According to PBE0-D3(BJ)/SMD//B3LYP-D4, the aqueous cleavage of the B-N bond of B(NH2)(OH)-NHB(NH2)2 (a cluster model of boron nitride) by HF2⁻ (3 extra explicit H2O, [etchant] = 1 M, associative pathway) (remark: this method missed its lab check) has a Gibbs free energy of the fourth transition state (B-N bond cleavage) relative to the separated reactants at 25 °C of 36.0 kJ/mol and a ΔG of the product complex vs. separated reactants (25 °C) of -30.7 kJ/mol.
At the r2SCAN level, hydrogen-occupied oxygen vacancy (one H) in a-In-Ga-Zn-O, metal atomic ratio In:Ga:Zn = 2:1:1 (mean value over the sites) (remark: a learned potential made the glass; not checked against measurements; leaves out levels buried in the valence band, so may be too shallow; some of its traps are shallow in r2SCAN, and may ionise in a larger cell) shows an occupied defect-state KS energy minus CBM energy, charge -1 of -0.16 eV.
At the PBEsol on rescaled r2SCAN geometries level, a free-standing 0.9 nm thick (0001) film of Pd2Si (P-62m) (5 atomic layers, both faces Pd/Si-terminated and cut 1.75 Å above the next Pd/Si layer) shows a N(E_F) of 0.165 states/(eV atom).
According to HSE06, a pair made of a vacancy on the N sublattice and an O-on-N antisite in Si2N2O (disilicon dinitride oxide) (Cmc21, #36) (charge -1, spin 1/2, about C1 symmetry, nucleus: Si with 1 O at 1.64 Å and 3 N at 1.69 to 1.75 Å, 3.31 Å from the atom with the most spin) (remark: the isotropic part lacks core polarization) has an isotropic ²⁹Si hyperfine parameter A_iso of -59.7 MHz and a b(²⁹Si) (A∥ = a + 2b) of -3.33 MHz.
According to r2SCAN-D4//ωB97X-D3(BJ), the gas-phase dissociative ionization e⁻ + ScCl2(SMe) → ScCl2 + SMe⁺ + 2 e⁻ (remark: not checked against measurements) has a thermochemical onset at 0 K of 12.84 eV.
At the r2SCAN level, an O atom (neighbours In at 2.08 Å (which has 5 O), In at 2.13 Å (4 O), In at 2.23 Å (6 O); 3.17 Å from the defect) at an O vacancy (charge +1; the missing O was bonded to 1 In and 2 Ga; nearest metals Ga at 1.7 Å, In at 2.1 Å, Ga at 2.5 Å, In at 3.1 Å and Ga at 3.6 Å) in In-Ga-O in the amorphous phase (In:Ga at. ratio 1:2) (remark: a learned potential made the glass; this form is never the stable one in HSE06) shows a site-projected s spin magnetisation (PAW sphere) of 0.003 electrons and a p component of the local spin magnetization in the PAW sphere of 0.047 electrons.
According to DD-r2SCAN + one-dimensional multiphonon theory with HSE06 coupling, Sb on Si's site next to interstitial Cl in diamond cubic Si (Fd-3m) (net spin 0 μB at charge +2 and 1 μB at charge +1) (remark: one charge is never the lowest (negative U); the pair isn't bound at some charges; from an extrapolated curve; such values missed their lab check badly, and real capture can be far faster) has a direct non-radiative multiphonon capture cross-section for holes at 300 K, defect initially in charge state +1 of 3.8e-18 cm².
According to PBE0-D3(BJ)//ωB97X-D3(BJ), the NbF⁻ + F dissociation channel of electron attachment to an isolated NbF2 molecule (remark: not checked against measurements; a ground state's spin is unsure) has a thermochemical onset at 0 K of 5.72 eV.
At the one-shot HSE06 on r2SCAN+rVV10 orbitals and geometries level, a free-standing (011) film of 8 cation layers cut from polar orthorhombic (Pca21) Hf0.5Zr0.5O2 (polar axis c, Hf and Zr in alternate planes, with 4 H2O taken up on each face and 1 × (H⁺ taken off on the positive face and H⁺ added on the negative face) per 37 Å² cell) (remark: this method missed its lab check; some molecules are loosely bound and turn easily; sensitive to the arrangement of H; the k-mesh can miss a band edge) shows a depth of the bulk valence band maximum below the vacuum level of the positive polar face of 7.86 eV and a bulk-referenced IP on the negative side of the polarization of 6.59 eV.
At the PBEsol ΔSCF on r2SCAN+rVV10 geometries level, a C atom (bonded to 3 H and C) of intact adsorbed BuSH on adsorbate-free Mo (110) facet (surface coverage 0.89 nm⁻²) (remark: not checked against measurements; at best metastable, as a reacted form is lower; the hole is probably overscreened in this small cell) shows a core-level C 1s binding-energy shift (relative to C bonded to 3 H and C in gaseous BuSH, after adding the adsorbate-free surface's work function) of -0.97 eV.
According to HSE06, F on O's site in amorphous In-Ga-Zn oxide (In:Ga:Zn = 1:1:2) (at an O site originally bonded to Zn at 1.93 Å, Zn at 2.01 Å, In at 2.08 Å, Zn at 2.11 Å, Fermi level at the conduction band minimum, against ½F2 and ½O2) (remark: a learned potential made the glass; not checked against measurements; one site in one model) has a charged-state formation energy (q = +1) of -0.90 eV and a charged-state formation energy (q = -1) of -0.32 eV.
At the B3LYP-D4/C-PCM level, the aqueous cleavage of the Si-O bond of Si(CH3)3-OSi(OH)3 (a cluster model of a silylated oxide or low-k film) by two HF (with 3 extra waters treated explicitly, 1 mol L⁻¹ preassembled etchant, direct pathway involving no adduct) (remark: this method missed its lab check) shows a Gibbs free energy increase at 25 °C between the two points that define the ωB97M-V barrier of 104.6 kJ/mol.
According to transition-state theory on optB88-vdW//r2SCAN+rVV10, the reaction O-[C3H9Si]* + MoCl5 → O-MoCl4* + [C3H9Si]Cl at a full inhibitor layer of (dimethylamino)trimethylsilane (bound by SiMe3(NMe2) + H* → SiC3H9* + C2H7N; 2.7 per nm²), less one molecule per cell, on amorphous Al2O3 with 7.2 OH per 100 Å² of surface (A = 1.11 nm², P = 10 Pa) (remark: not checked against measurements; one patch of a glass that a learned potential made; the slab has a lower form; with estimated vibrations) has a lg(k/s⁻¹) for the reaction starting from the adsorbed state, 400 °C of 1.2.
According to HSE06 on r2SCAN geometries, a Zn atom (bonded to 4 O; 3.58 Å from the defect) at an O vacancy (charge +2; the missing O was bonded to 1 In, 1 Ga and 2 Zn; nearest metals Zn at 2.0 Å, Zn at 2.3 Å, In at 2.6 Å, Ga at 2.9 Å and Ga at 3.2 Å) in amorphous In-Ga-Zn oxide (In:Ga:Zn = 5:1:3) (remark: such values missed their lab check; a learned potential made the glass; includes a lasting rearrangement of the glass) has a ⁶⁷Zn quadrupolar coupling constant C_Q of 16.9 MHz.
At the ωB97M-V//r2SCAN+rVV10 level, the etch reaction HfF4(s) + iPrOH(g) → HfF3(OiPr)(g) + HF(g) of bulk solid phase of HfF4 (C2/c) (remark: only r2SCAN+rVV10 has a lab check's verdict) shows a total reaction energy per atom removed of 3.08 eV.
At the r2SCAN+rVV10 level, wz-Al0.67Sc0.33N with Ti and compensating vacancies on 6.25% and 2.08% of the cation lattice sites, respectively (unstressed, disorder represented by a single Al28Sc16Ti3N48 quasirandom cell) shows an average Bader charge of Al of 2.50 e, an average Bader charge of Sc of 1.89 e, an average Bader charge of Ti of 2.04 e and an average Bader charge of N of -2.21 e.